Calculated properties

Within rev-vdW-DF2, AlB₃N₂Sb₂ in Pmm2, #25 is found to have a ρ_calc of 4.568 g/cc, an avg. NN distance rNN of 1.698 Å, a length of lattice vector a of 3.412 Å, a unit-cell edge length b of 6.006 Å, a lattice parameter c of 5.870 Å and an average distance from the Sb site to its first coordination shell of 2.212 Å. Sr₂ZrTiO₆ in Pmm2, #25 (2 GPa) was studied in WC, where its calculated energy gap equals 2.35 eV. A free-standing 2D crystal of SnCdSe₂ was studied in r²SCAN, where its calculated energy gap equals 1.76 eV. Within r²SCAN, Cu in Fm-3m (+2% biaxial strain in the (001) plane) is found to have a mean Fermi speed of 11.55 10⁵ m/s. Ge4O5 in I4/m was studied in r2SCAN+rVV10 (remark: doubtful: it includes the strain energy of another functional's geometry), where its ΔEf equals -0.87 eV per atom. Within AM05, marcasite-type RuAs2 in Pnnm is found to have an electron band mass of 0.73 m0. SnSiO4 in P-6m2 was studied in rigid-ion Morse (force field), where its V/N equals 22.5 Å³ per atom. Zn₄S₂SeTe in P3m1, #156 (under uniaxial strain of +1.5% in the [0001] direction) was studied in PET-OMat-S (machine-learned potential), where its V/N equals 23.5 Å³ per atom. Within rev-vdW-DF2, Au₂ZnSnTe₄ in I4̄2m, #121 is found to have a mean density of states in a window of roughly ±0.2 eV centred on EF of 0.198 states/eV per atom. Within rev-vdW-DF2, Ga₄B₂N₃P₃ in P3m1, #156 (using the Al₄B₂N₃P₃ cell parameters) is found to have a mean density of states in a window of roughly ±0.4 eV centred on EF of 0.153 states/eV per atom. Within rigid-ion Morse (force field), BaSr₂Zr₃O₉ in P3̄m1, #164 is found to have an isotropic shear modulus μ (Hill approximation) of 101.4 GPa, a Hill-averaged Young's modulus of 256.3 GPa, an elastic constant C11 of 309.3 GPa, an elastic constant C12 of 103.6 GPa, an elastic constant C13 of 130.4 GPa and an elastic constant C33 of 280.7 GPa. ordered InAs₀.₅P₀.₅ in P4̄m2, #115 was studied in r²SCAN, where its V/N equals 21.8 Å³ per atom.